the lithium tin tungsten oxide Li2SnWO6 (No. 83) was studied in AM05 (remark: doubtful), where its hole eff. mass (directional harmonic avg.) equals 1.701 mₑ.

Within LDA, V2O5 (Pmmn) (+2% uniaxial strain along [100]) is found to have a hole eff. mass (directional harmonic avg.) of 1.767 mₑ, a strain energy per atom of 3.172 meV atom⁻¹ and a uniaxial normal stress (compression negative) of 4.323 GPa.

the scandium indium nitride Sc5In2N7 (No. 12) was studied in PBEsol (remark: doubtful), where its hole eff. mass (directional harmonic avg.) equals 0.628 mₑ.

Within LDA, Y2CH2 (No. 119) is found to have a hole eff. mass (directional harmonic avg.) of 0.458 mₑ.